First-principles data

crystal	symmetry	case	theory	computed direct band gap [eV]
BeHgZn2S4	R3m	(11-20) surface, 3.8 Å film	HSE06	3.579
Sb6Se4Te5	C2/m	nanosheet, thickness of 2 layers	HISS	0.552
CFFrO3Pb	P-6m2	-	r²SCAN	4.088
AsBaCu(110)	I4_1md	7.8 Å slab	HISS	1.277
BaBiBO4 (barium bismuth oxyborate)	C2/m	(001) surface, 12.8 Å slab	HSE06	4.684
Mg5P4Sr(11-20)	P-3m1	6.3 Å slab	HSE06	1.637
B2C2Sr(101)	I4/mcm	8.9 Å slab	HISS	1.423
Mg6S5Se	C2/m	-	HSE06	3.630
OsSbTa	F-43m	-	HSE06	2.354
Ba2Cl2PTl(11-20)	P-6m2	6.6 Å slab	PBE0@PBE	1.506
GeSbSe	C2/m	nanosheet, 1-layer	HSEsol	1.420
AlInPSb(010)	Cc	12.7 Å slab	HISS+SOC	2.077